| Crystal | Symmetry | Theory | Computed min. direct gap [eV] |
|---|---|---|---|
| Ba2LaCu2NbO8 | I4/mcm | r2SCAN | 0.91 |
| La2Cu2O2SeS | P4mm | r2SCAN | 1.88 |